DFT results

formula & space group & system & theory & result \\
\hline
Ga4BNP4 & #8 & (010) surface, 5.4 Å film & DFT (PBEsol) & ionization potential (IP) 5.42 eV \\
AgAuSn8 & #13 & - & DFT (PBEsol) & electronic DOS in a window of about ±0.4 eV centered on the Fermi energy 0.428 states/eV per atom \\
ordered PtSSe0.75Te0.25 & #6 & neutral missing S atom (VS) (site 3 of 4), 24-atom cell & HISS & electronic DOS in a window of about ±0.4 eV centered on the Fermi energy 0.174 states/eV per atom \\
SrNi4In2 & #140 & Pb dopant on an In site (PbIn), 1 in 8 & HSE06 hybrid DFT & electronic DOS in a window of about ±0.4 eV centered on the Fermi energy 0.547 states/eV per atom \\
ordered Cd0.8Hg0.2S0.8Te0.2 & #44 & (100) surface, 6.4 Å film & r2SCAN+rVV10 & EA 4.19 eV \\
LiMoOsAl & #216 & (110) surface, 10.6 Å film & optB86b-vdW & electron work function 4.20 eV \\
LuAuIn & #189 & (10-10) surface, 20.0 Å film & DFT (PBEsol) & electronic DOS in a window of about ±0.2 eV centered on the Fermi energy 0.407 states/eV per atom \\
In2Ga3BAs6 & #6 & - & r2SCAN meta-GGA & calculated density 5.425 g cm⁻³; ⟨d_NN⟩ 2.359 Å; a-axis lattice constant 6.964 Å; lattice constant b 4.011 Å; unit-cell edge length c 9.852 Å; β angle of the conventional unit cell 90.12 deg \\